LAK gives a neutral V-on-Nb antisite in TiNbV4 [F-43m] (24-atom cell) a near-Fermi-level density of states (DOS, window half-width ≈ 0.4 eV) of 1.750 states/eV per atom.
HSE predicts that Cu replacing Mg (10-fold site) in Al3Mg9Ba [No. 12] (site fraction 1/36) (remark: doubtful) has a near-Fermi-level density of states (DOS, window half-width ≈ 0.4 eV) of 0.360 states/eV per atom.
r2SCAN-L predicts that Pt3Sc2Mg2 [No. 166] has a near-Fermi-level density of states (DOS, window half-width ≈ 0.4 eV) of 0.482 states/eV per atom.
DFT-LDA predicts that VMg2O4 [No. 227] has a near-Fermi-level density of states (DOS, window half-width ≈ 0.4 eV) of 0.378 states/eV per atom, an electron spin polarization in an energy window around E_F of 97.53 % and a maximum atom-resolved spin moment of 0.921 μ_B.
GGA-PBEsol gives Cr substituting for Cu (4-fold site) in α-Cu3V2O8 [P-1] (1 in 6) (remark: doubtful: the moment doesn't fit the electron count, so bands are partly filled on this k-mesh) a near-Fermi-level density of states (DOS, window half-width ≈ 0.4 eV) of 0.383 states/eV per atom, an electron spin polarization in an energy window around E_F of 28.47 %, a total magnetic moment per cell of 3.71 μ_B and a maximum atom-resolved spin moment of 2.341 μ_B.
r2SCAN+rVV10 predicts that Al2Ni9Mo [No. 123] (remark: doubtful: the average over energy may be far from the value at the Fermi level itself, and can even change the other way) has a near-Fermi-level density of states (DOS, window half-width ≈ 0.4 eV) of 0.646 states/eV per atom.
r2SCAN+rVV10 gives Hf replacing Sc (12-fold site) in Sc4O [No. 221] (site fraction 1/32) a near-Fermi-level density of states (DOS, window half-width ≈ 0.4 eV) of 1.344 states/eV per atom.
HSE03 predicts that C replacing N (next to 1 Hf, 4 Nb and 1 Ti) in NbTi2HfN4 [No. 99] (site fraction 1/16) has a near-Fermi-level density of states (DOS, window half-width ≈ 0.4 eV) of 0.337 states/eV per atom.
HSE gives Sn3Ge13 [No. 8] a near-Fermi-level density of states (DOS, window half-width ≈ 0.4 eV) of 0.074 states/eV per atom.
r2SCAN+D3(BJ)-ATM gives the Rh2Sb(100) surface [No. 62] (8.5 Å slab) a near-Fermi-level density of states (DOS, window half-width ≈ 0.4 eV) of 0.808 states/eV per atom.
GGA-PBEsol predicts that In replacing Sn in SnGe5Si2 [No. 25] (site fraction 1/4) has a near-Fermi-level density of states (DOS, window half-width ≈ 0.4 eV) of 0.133 states/eV per atom.
r²SCAN predicts that Zn6Ca2Si3 [No. 157] has a near-Fermi-level density of states (DOS, window half-width ≈ 0.4 eV) of 0.206 states/eV per atom.